PBEsol+SOC run on Ta2Rh2In, (001)-oriented film, about 8 Å thick, orientation given in the ordered crystal's axes, with vanadium in place of the outermost tantalum finished: work function = 3.90 eV
r2SCAN run on Co3PtNi3(10-10) slab (P6_3/m, No. 176), 11.5 Å thick film finished: work function = 4.52 eV
HISS run on BaNiCu2(11-20) slab (R-3m, No. 166), 4.2 Å thick film finished: work function = 3.33 eV
PBEsol run on Mg2Ir3Zn6, (100)-oriented film, about 9 Å thick, orientation given in the ordered crystal's axes, with calcium in place of the outermost magnesium finished: work function = 3.20 eV
r2SCAN+SOC run on Ta4Pd(010) slab (Fmmm, No. 69), 9.0 Å thick film finished: work function = 4.68 eV
WC run on Zr5Ru4Cu(110) slab (P4/mmm, No. 123), 9.1 Å thick film finished: work function = 3.71 eV
mBEEF run on Hf6In5Sb(010) slab (Cmmm, No. 65), 13.2 Å thick film finished: work function = 3.97 eV
HSE06 run on PdAu2Sn2Sb2(010) slab (C2/m, No. 12), 10.6 Å thick film finished: work function = 4.55 eV